SnAl5Sr2Ba3 in P-6m2, neutral V_Sr center, supercell of 33 atoms
functional: N12
density of states within about 0.4 eV of the Fermi energy: 0.555 states/eV per atom

Sn2Au3Pd2(100) slab in C2/m, 13.8 Å thick film
functional: HSE06
remark: doubtful: it includes the strain energy of another functional's geometry
surface energy σ: 0.94 J/m2

AsOF in P21/c, Ge substituting for As, 1 in 8
functional: r2SCAN
remark: doubtful: it includes the strain energy of another functional's geometry
substitution energy E_sub: 0.61 eV

Al4NP2As in Pmm2, neutral V_P center (site 2 of 2), 32-atom cell, chemical potentials of the pure elements
functional: HSE06
remark: doubtful: it includes the strain energy of another functional's geometry
E_f: 3.65 eV